Sc4Mo2Al3C3 (C2/c) by DFT-r2SCAN -> mean Bader effective charge QB of Sc 1.57 e, mean Bader effective charge QB of Mo 0.57 e, mean Bader effective charge QB of Al -0.64 e, mean Bader effective charge QB of C -1.83 e
Ti2Cu3 (P4/nmm) by DFT-r2SCAN -> mean Bader effective charge QB of Ti 1.09 e, mean Bader effective charge QB of Cu -0.69 e
Zr6RhN (P-1) by DFT-r2SCAN -> mean Bader effective charge QB of Zr 0.73 e, mean Bader effective charge QB of Rh -2.44 e, mean Bader effective charge QB of N -1.94 e
C15H16N2 (P-1) by r²SCAN+rVV10 -> mean Bader effective charge QB of C 0.11 e, mean Bader effective charge QB of H 0.07 e, mean Bader effective charge QB of N -1.36 e
SrY2Si2S8 (Cc) by DFT-r2SCAN -> mean Bader effective charge QB of Sr 1.59 e, mean Bader effective charge QB of Y 2.08 e, mean Bader effective charge QB of Si 2.72 e, mean Bader effective charge QB of S -1.40 e
Ba2TaN3 (Cmcm) by DFT-r2SCAN -> mean Bader effective charge QB of Ba 1.41 e, mean Bader effective charge QB of Ta 2.36 e, mean Bader effective charge QB of N -1.73 e
Sr2Zn3 (Cmcm) by DFT-r2SCAN -> mean Bader effective charge QB of Sr 1.29 e, mean Bader effective charge QB of Zn -0.86 e
Fe3Zn5 (Cmmm) by DFT-r2SCAN -> mean Bader effective charge QB of Fe 0.09 e, mean Bader effective charge QB of Zn -0.05 e
Sr2Cu3InSn4 (P-4m2) by DFT-r2SCAN -> mean Bader effective charge QB of Sr 1.39 e, mean Bader effective charge QB of Cu -0.37 e, mean Bader effective charge QB of In 0.06 e, mean Bader effective charge QB of Sn -0.43 e
Ir2O5 (C2/c) by DFT-r2SCAN -> mean Bader effective charge QB of Ir 2.05 e, mean Bader effective charge QB of O -0.82 e
Li2FeO3 (C2) by r²SCAN+U -> mean Bader effective charge QB of Li 0.90 e, mean Bader effective charge QB of Fe 1.94 e, mean Bader effective charge QB of O -1.25 e
NiRhSn2 (Pmc21) by DFT-r2SCAN -> mean Bader effective charge QB of Ni -0.36 e, mean Bader effective charge QB of Rh -0.69 e, mean Bader effective charge QB of Sn 0.53 e
La2Cr2C3 (C2/m) by DFT-r2SCAN -> mean Bader effective charge QB of La 1.44 e, mean Bader effective charge QB of Cr 1.03 e, mean Bader effective charge QB of C -1.65 e
Dy3CuSnS7 (P63) by DFT-r2SCAN -> mean Bader effective charge QB of Dy 1.99 e, mean Bader effective charge QB of Cu 0.38 e, mean Bader effective charge QB of Sn 1.62 e, mean Bader effective charge QB of S -1.14 e
FrNa2SbS4 (I-42m) by r²SCAN+rVV10 -> mean Bader effective charge QB of Fr 0.81 e, mean Bader effective charge QB of Na 0.86 e, mean Bader effective charge QB of Sb 1.69 e, mean Bader effective charge QB of S -1.06 e
C4H12CaO10 (P-1) by r²SCAN+rVV10 -> mean Bader effective charge QB of Ca 1.68 e, mean Bader effective charge QB of H 0.54 e, mean Bader effective charge QB of C 1.13 e, mean Bader effective charge QB of O -1.26 e
Sc2Mg7 (P-31m) by DFT-r2SCAN -> mean Bader effective charge QB of Sc 0.55 e, mean Bader effective charge QB of Mg -0.16 e
NaAu2Ga4 (Pnma) by DFT-r2SCAN -> mean Bader effective charge QB of Na 0.85 e, mean Bader effective charge QB of Au -1.08 e, mean Bader effective charge QB of Ga 0.33 e
LiZr2(AsO4)3 (R-3c) by DFT-r2SCAN -> mean Bader effective charge QB of Li 0.94 e, mean Bader effective charge QB of Zr 2.79 e, mean Bader effective charge QB of As 2.93 e, mean Bader effective charge QB of O -1.27 e
Ti4InC2Se (P-6m2) by DFT-r2SCAN -> mean Bader effective charge QB of Ti 1.55 e, mean Bader effective charge QB of In -0.82 e, mean Bader effective charge QB of C -2.10 e, mean Bader effective charge QB of Se -1.16 e
Cs2PbZnCl6 (Fm-3m) by r²SCAN+rVV10 -> mean Bader effective charge QB of Cs 0.88 e, mean Bader effective charge QB of Pb 1.33 e, mean Bader effective charge QB of Zn 1.24 e, mean Bader effective charge QB of Cl -0.72 e
hexagonal Laves phase CaMg2 by DFT-r2SCAN -> mean Bader effective charge QB of Ca 1.25 e, mean Bader effective charge QB of Mg -0.63 e
Ba2YPtO6 (Fm-3m) by DFT-r2SCAN -> mean Bader effective charge QB of Ba 1.58 e, mean Bader effective charge QB of Y 2.18 e, mean Bader effective charge QB of Pt 1.83 e, mean Bader effective charge QB of O -1.20 e
Sr2CaMoN4 (Pmn21) by DFT-r2SCAN -> mean Bader effective charge QB of Sr 1.47 e, mean Bader effective charge QB of Ca 1.49 e, mean Bader effective charge QB of Mo 2.17 e, mean Bader effective charge QB of N -1.65 e